First-principles data

formula	space group	case	theory	softest optical mode frequency at q = 0 (negative if unstable) [cm⁻¹]
B2BrI5	Pm	at 4 GPa	HSE06+D3	42.33